DFT results

According to r²SCAN+rVV10, the reaction O-WCl4* + H2O → O-WCl3(OH)* + HCl (co-reactant's ligand exchange; following O-H* + WCl5 → O-WCl4* + HCl; the grafted W is bonded to one O and one OH of the surface) on hydroxylated α-cristobalite SiO2(101) with 4.9 single silanols per nm² (1.63 nm² slab cell) (remark: the saddle may be that of another motion) has a d(W–O) at the TS (bond formed) of 1.94 angstrom, a d(H–O) at the TS (bond formed) of 0.98 angstrom, a d(H–Cl) at the TS (bond formed) of 1.31 angstrom, a TS bond length of the shorter of the two O–H bonds that are cleaved of 1.84 angstrom, a TS bond length of the longer of the two O–H bonds that are cleaved of 2.51 angstrom and a TS bond length of the W–Cl bond that is cleaved of 2.68 angstrom.